Q: What does DFT-r2SCAN give for argon at the Σ7 (213̄0)[0001] symmetric tilt grain boundary in hcp ruthenium (solute on the Ru site 2.1 Å away from the interface plane, boundary area of 0.61 nm² per solute atom) (remark: this method missed its lab check)?
A: The segregation energy ΔE_seg from a bulk Ru substitutional site (negative if bound) is -2.42 eV.